Calculated properties

With hybrid DFT (HSE06), we obtain for Rb3Bi2(PO4)3 (Ia-3d) a calculated minimum direct energy gap of 3.78 eV and a calculated Eg (with SOC) of 3.36 eV.
With hybrid DFT (HSE06), we obtain for BaGaAsO (Cmcm) a calculated minimum direct energy gap of 0.88 eV and a calculated Eg (with SOC) of 0.87 eV.
Calculations on lithium pertechnetate (F-43m) with HSEsol yield a calculated minimum direct energy gap of 5.47 eV, a calculated Eg (with SOC) of 5.31 eV, a density of 1.93 g/cm^3 and an energy above the lowest-energy combination of other phases of -172 meV atom⁻¹.
With hybrid DFT (HSE06), we obtain for M'-dysprosium tantalate (remark: 4f levels left out) a calculated minimum direct energy gap of 6.12 eV.
Calculations on CaPdTe (F-43m) with hybrid DFT (HSE06) yield a calculated minimum direct energy gap of 0.87 eV.
Calculations on B2AsP (I-42d) with HSE06+D3 yield a calculated minimum direct energy gap of 2.01 eV, a calculated Eg (with SOC) of 1.79 eV, a density of 4.35 g/cm^3 and an energy above the lowest-energy combination of other phases of 3 meV atom⁻¹.
Calculations on MgGa3SnP5 (C2221) with hybrid DFT (HSE06) yield a calculated minimum direct energy gap of 2.03 eV and a calculated Eg (with SOC) of 2.01 eV.
Calculations on Ca8Cu2O9 (C2/m) with hybrid DFT (HSE06) yield a calculated minimum direct energy gap of 3.73 eV.